First-principles data

hafnium zirconate [Pc], lanthanum-tungsten pair (La_{Hf}–W_{Hf}), atomically ordered alloy, global-minimum geometry for each charge state q / HSE06 hybrid DFT (remark: the supercell may bias an open shell's anisotropy; not checked against measurements) / formation energy relative to the unstrained crystal at -1.5% hydrostatic volume strain, defect charge 0: 199 meV / formation energy relative to the unstrained crystal at +1.5% hydrostatic volume strain, defect charge 0: -198 meV / formation energy at -2% (001) biaxial strain relative to the unstrained crystal, q = 0: 324 meV / formation energy relative to the unstrained crystal at -1% strain under [100] uniaxial stress, defect charge 0: 43 meV / formation energy relative to the unstrained crystal at +1% strain under [100] uniaxial stress, defect charge 0: -48 meV